Calculated properties

crystal; space group; case; functional; remark; result
molybdenum; Im-3m; cleavage along a (100) plane doped with Re at Mo sites, rhenium sheet concentration 2.52/nm², equivalent to 1 in every 4 primitive planar cells, neutral supercell, split at an interlayer distance of 1.58 Å; PBEsol on rescaled r2SCAN geometries; "not checked against measurements; may be of another magnetic state"; relaxed work of separation (both faces together) 7.11 J/m²
Ir; Fm-3m; cleavage through a sheet of Ru on Ir sites in the (111) plane, 3.91 Ru per nm² or 1 per 4 primitive cells of the plane, neutral cell, cut between atomic planes 2.22 Å apart; PBEsol on rescaled r2SCAN geometries; "not checked against measurements; may be of another magnetic state"; relaxed work of separation (both faces together) 5.49 J/m²
silicon carbide; F-43m; cleavage along the (100) plane, interplanar spacing 1.09 Å at the cut, asymmetric Si/C terminations, 4.35 × 4.35 Å reconstruction cell; PBEsol on rescaled r2SCAN geometries; "not checked against measurements; may depend on the slab's thickness"; relaxed work of separation (both faces together, for the lowest structure found in r2SCAN) 6.80 J/m²
tungsten diselenide; P63/mmc; cleavage along the (0001) plane, 2H phase, cleaved between atomic planes 3.25 Å apart, both surfaces Se-terminated; rev-vdW-DF2 on rescaled r2SCAN+rVV10 geometries; not checked against measurements; "relaxed work of separation (both faces together, in the 1×1 cell) 0.316 J/m²; rigid work of separation (both faces together, unrelaxed) 0.316 J/m²; peak traction (in rigid separation, estimated at r2SCAN+rVV10's peak opening) 1.52 GPa"
IGZO; R3m; cleavage along the (0001) plane, cation-ordered R3m phase, cleaved between planes 1.96 Å apart, O-terminated on one side and Ga+O-terminated on the other; PBEsol on rescaled r2SCAN geometries; "not checked against measurements; a lower structure may be missing; may depend on the slab's thickness"; relaxed work of separation (both faces together, in the 1×1 cell) 2.96 J/m²
AlN; P63mc; cleavage on the (10-14) plane, wurtzite structure, cut between atomic planes 0.38 Å apart, with Al outermost on both sides; r2SCAN+rVV10 on r2SCAN geometries; "not checked against measurements; the clean faces are a reconstruction, which may need heat to form; may depend on the slab's thickness"; relaxed work of separation (both faces together, in the 1×1 cell) 6.51 J/m²
Co; P63/mmc; cleavage through a sheet of La on Co sites in the (0001) plane, 4.78 La per nm² or 1 per 4 primitive cells of the plane, neutral cell, cut between atomic planes 1.98 Å apart; PBEsol; not checked against measurements; relaxed work of separation (both faces together) 1.855 J/m²
gallium phosphide; P63mc; cleavage along the (10-10) plane, wurtzite phase, interplanar distance 2.22 Å at the cut, each surface terminated by Ga and P; r2SCAN; not checked against measurements; "relaxed work of separation (both faces together, in the 1×1 cell) 1.564 J/m²; rigid work of separation (both faces together, unrelaxed) 2.54 J/m²; peak traction (in rigid separation) 18.6 GPa; opening at the peak traction 0.55 Å; rigid work of separation per broken bond 1.93 eV"
TaN; Fm-3m; cleavage on the (110) plane, a cut that shares one atomic plane's atoms between the two sides, with N outermost on one side and Ta on the other; r2SCAN; "not checked against measurements; in r2SCAN the structure is unstable, or nearly so, even before it's strained; may depend on the slab's thickness; r2SCAN probably overstates the clean faces' magnetism; the clean faces are a reconstruction, which may need heat to form; the slab may have begun to change phase, so it may depend on the thickness; the slab has begun to turn into another phase"; relaxed work of separation (both faces together, in the 1×1 cell) 2.22 J/m²
BeCu; Pm-3m; cleavage along the (111) plane, cleavage between adjacent Cu and Be planes spaced 0.77 Å apart; PBEsol on rescaled r2SCAN geometries; not checked against measurements; "relaxed work of separation (both faces together, in the 1×1 cell) 4.72 J/m²; rigid work of separation (both faces together, unrelaxed) 5.16 J/m²; peak traction (in rigid separation, estimated at r2SCAN's peak opening) 28.6 GPa"
scandium; P63/mmc; cleavage along the (10-11) plane, fracture between adjacent planes of atoms initially 2.10 Å apart; r2SCAN+rVV10 on r2SCAN geometries; not checked against measurements; "relaxed work of separation (both faces together, in the 1×1 cell) 2.86 J/m²; rigid work of separation (both faces together, unrelaxed) 2.95 J/m²; peak traction (in rigid separation, estimated at r2SCAN's peak opening) 12.1 GPa"
gallium(III) oxide; R-3c; cleavage along the (0001) plane, corundum structure, cleaved between layers 0.60 Å apart, both surfaces Ga-terminated; PBEsol on rescaled r2SCAN geometries; not checked against measurements; "relaxed work of separation (both faces together, in the 1×1 cell) 2.21 J/m²; rigid work of separation (both faces together, unrelaxed) 4.97 J/m²; peak traction (in rigid separation, estimated at r2SCAN's peak opening) 36.0 GPa"
Fe; Im-3m; cleavage through a sheet of Sn on Fe sites in the (100) plane, 3.22 Sn per nm² or 1 per 4 primitive cells of the plane, neutral cell, cut between atomic planes 1.39 Å apart; RPBE on rescaled PBEsol geometries; not checked against measurements; relaxed work of separation (both faces together) 3.32 J/m²
zinc telluride; F-43m; cleavage along the (100) plane, cleaved with a step, in-plane cell dimensions 6.12 × 6.12 Å; r2SCAN; "not checked against measurements; the clean faces are a reconstruction, which may need heat to form; may depend on the slab's thickness"; relaxed work of separation (both faces together, for the lowest structure found in r2SCAN) 0.912 J/m²
zirconium diboride; P6/mmm; cleavage along the (10-10) plane, AlB2-type, cleaved between atomic layers 0.91 Å apart to give B- and Zr-terminated surfaces; r2SCAN+rVV10 on r2SCAN geometries; "not checked against measurements; r2SCAN probably overstates the clean faces' magnetism"; "relaxed work of separation (both faces together, in the 1×1 cell) 8.46 J/m²; rigid work of separation (both faces together, unrelaxed) 9.57 J/m²; peak traction (in rigid separation, estimated at r2SCAN's peak opening) 55.1 GPa"
beryllium telluride; F-43m; cleavage along the (100) plane, cleaved with a step, in-plane cell dimensions 5.66 × 5.66 Å; HSE06 on r2SCAN geometries; "not checked against measurements; the clean faces are a reconstruction, which may need heat to form; may depend on the slab's thickness"; relaxed work of separation (both faces together, for the lowest structure found in r2SCAN) 1.509 J/m²